Simulation summary

Formula  Symmetry  Method  Result
ordered Si0.5Ge0.5  Iba2, #45  r2SCAN  avg. distance from Ge to its 4 NNs 2.441 Å
Mg2PbGeP2As2  C2, #5  r2SCAN  avg. distance from Ge to its 4 NNs 2.387 Å; avg. distance from Pb to its 4 NNs 2.664 Å
ordered Sn0.5Si0.375Ge0.125  Cm, #8  r2SCAN  avg. distance from Ge to its 4 NNs 2.579 Å; avg. distance from Si to its 4 NNs 2.553 Å
SiGe3S6Se2  P1, #1  r2SCAN+D3(BJ)  avg. distance from Ge to its 4 NNs 2.260 Å